Computed values

HfNi2Si2 [#139], Au substituting for Hf (Au_Hf), 1 in 5 | optPBE-vdW | substitution energy: 3.62 eV